amorphous Ga2O3, O atom (bonded to 3 Ga; 2.96 Å from the defect) at an O vacancy (charge +2; the missing O was bonded to 3 Ga; nearest metals Ga at 1.4 Å, Ga at 2.0 Å, Ga at 2.3 Å, Ga at 2.7 Å and Ga at 3.3 Å) / r2SCAN meta-GGA (remark: such values missed their lab check; a learned potential made the glass) / C_Q (e²qQ/h) of ¹⁷O 4.95 MHz / asymmetry parameter of the nuclear quadrupole interaction 0.19